DFT results

When the reaction PH3(g) + Cl* → PH2* + HCl(g) (exchange with a surface group; the two bonds swap partners) at a surface Ge atom on Ge(001)-(2×1)-Cl surface (2.56 nm² cell) is calculated with r²SCAN+rVV10 (remark: not checked against measurements), the activation barrier relative to the adsorbed state is 0.45 eV, the ΔETS with reactants at infinite separation as reference is 0.32 eV, the Ea,rev (from adsorbed products) is 0.28 eV and the energetic span δE, max(Ej − Ei) with state j after state i, desorption included is 0.45 eV.